{"compound": "Al1 N1 Ti2", "space_group": "No. 194", "system": "vacancy-mediated Re diffusion, on the Al sublattice, in a pair with one Al vacancy", "method": "RPBE on r2SCAN geometries", "remark": "the same calculation in r2SCAN missed its lab check", "extrinsic diffusion activation energy (fixed vacancy concentration) [eV]": 1.01}
{"compound": "one adsorbed V atom on an Pt(111) substrate", "method": "r2SCAN+rVV10", "remark": "this method missed its lab check on metal adatoms; the program warned about an electronic state; functionals disagree on its spin", "adsorption energy relative to the free atom (negative = bound) [eV]": -5.102}
{"compound": "theta-aluminium oxide", "system": "Si-Si pair (Si_Al–Si_Al), charge -1, spin 1/2, on the Al site with 4 O at a mean 1.77 Å and the Al site with 6 O at a mean 1.93 Å, about Cs symmetry, nucleus: Al with 6 O at 1.84 to 1.98 Å, 3.23 Å from the atom with the most spin, mean of 2 alike", "method": "HSE06", "remark": "this charge is never the stable one; the isotropic part lacks core polarization", "²⁷Al principal hyperfine constant Aii (smallest in magnitude) [MHz]": 39.0, "aluminum-27 A-tensor principal value ranked second by magnitude [MHz]": 39.1, "aluminum-27 A-tensor principal value with the largest magnitude [MHz]": 47.0}
{"compound": "4H-SiC", "space_group": "P63mc", "system": "Be on Si's site next to vanadium (V, which isn't a vacancy) on Si's site, 4H polytype, charge 0, spin 1/2, on the hexagonal site of Si and the quasi-cubic site of Si, about C1 symmetry, nucleus: C with 3 Si at 1.86 Å, with the most spin", "method": "r2SCAN on HSE06 geometries", "spin density integrated over the atom's Voronoi cell [electrons]": 0.525}
{"compound": "gas-phase ion-pair formation e⁻ + BMe2Ph → BMePh⁺ + CH3⁻ + e⁻", "method": "CCSD(T)//ωB97X-D3(BJ)", "remark": "not checked against measurements", "thermodynamic energy threshold E_thr at 0 K [eV]": 10.15}
{"compound": "amorphous In-Ga-Zn oxide (In:Ga:Zn = 1:3:2)", "system": "O atom (bonded to 1 Ga and 3 Zn; 2.88 Å from the defect) at interstitial H (charge -1; as H on metal; nearest metals Zn at 1.6 Å, Ga at 1.9 Å, Ga at 2.7 Å, Zn at 2.7 Å and Zn at 3.6 Å)", "method": "LAK on r2SCAN geometries", "remark": "such values missed their lab check; a learned potential made the glass; usually not the lowest form at this charge", "¹⁷O NMR quadrupolar coupling parameter C_Q [MHz]": 3.17}
{"compound": "amorphous In-Zn oxide (In:Zn = 2:1)", "system": "O atom (bonded to 3 In and 1 Zn; 3.54 Å from the defect) at interstitial H (charge +1; as a hydroxyl; nearest metals In at 2.6 Å, In at 2.7 Å, In at 2.7 Å, Zn at 2.8 Å and In at 2.9 Å)", "method": "r2SCAN", "remark": "such values missed their lab check; a learned potential made the glass; includes a lasting rearrangement of the glass", "¹⁷O NMR quadrupolar coupling parameter C_Q [MHz]": 1.28, "ηQ": 0.26}
{"compound": "reaction Rh(acac)(cod)* → Rh(cyclo[CH2CH2CHCHCH2CHCHCH])(acac)* + H* on Rh(211) precovered with 1.1 acac per nm²", "system": "1.78 nm² cell, acac: acetylacetonate, cod: 1,5-cyclooctadiene", "method": "harmonic transition-state theory on rev-vdW-DF2", "remark": "this method missed its lab check on clean surfaces' barriers; may be too fast, as any rise to the separated fragments isn't counted", "200 °C forward rate constant, log10(k/s⁻¹)": 8.8, "300 °C forward rate constant, log10(k/s⁻¹)": 9.6, "400 °C forward rate constant, log10(k/s⁻¹)": 10.1, "log10 of the reactive sticking probability at 300 °C, assuming no blocking by the layer": 0.0}